First-principles data

* reaction Co(Me-amd)2* → Co(CH3NC(CH3)NCH2)(Me-amd)* + H* on Co/Si-terminated CoSi(100) precovered with 2.6 N(CH3)2 per nm², 1.56 nm² cell, Me-amd: N,N'-dimethylacetamidinate: rev-vdW-DF2 (remark: this method missed its lab check on clean surfaces' barriers; the clean surface was searched harder than the layer; it binds differently on the clean surface) energy of the transition state less that on the clean surface, both relative to the gas 2.46 eV
* bond-breaking step CH$_3$CH(CH$_3$)OH* → CH$_3$CH(CH$_3$)O* + hydrogen adatom on molybdenum (110) with a preadsorbed N(CH$_3$)$_2$ density of 4.5 nm⁻², 1.12 nm² cell: rev-vdW-DF2 (remark: this method missed its lab check on clean surfaces' barriers; the layer rearranges into a higher form than its reference, and a lower one may exist; it binds differently on the clean surface) energy of the transition state less that on the clean surface, both relative to the gas 0.84 eV
* the reaction Al(C2H5)3* → Al(C2H5)2* + C2H5* on Al/Sc-terminated Al3Sc(111) precovered with 2.5 Me-amd per nm², 2.03 nm² cell, Me-amd: N,N'-dimethylacetamidinate: RPBE//rev-vdW-DF2 (remark: the layer rearranges into a higher form than its reference, and a lower one may exist; the clean surface's cell may differ in width) energy of the transition state less that on the clean surface, both relative to the gas 1.48 eV
* reaction Ir(EtCp)(cod)* → Ir(cyclo[C(CHCH3)CHCHCHCH])(cod)* + H* on Ir(211) precovered with 5.5 H per nm², 1.82 nm² cell, cod: 1,5-cyclooctadiene: optB88-vdW//rev-vdW-DF2 (remark: the same calculation in rev-vdW-DF2 missed its lab check on clean surfaces' barriers; the clean surface was searched harder than the layer) energy of the transition state less that on the clean surface, both relative to the gas 1.38 eV